Crystal	Case	Functional	Distance between the film's outermost nuclei other than H [Å]	Shortest distance between two atoms other than H [Å]
zinc-blende SiSn	(110) face, 6.4 Å film, hydrogen-capped	GGA-PBE	4.223	2.604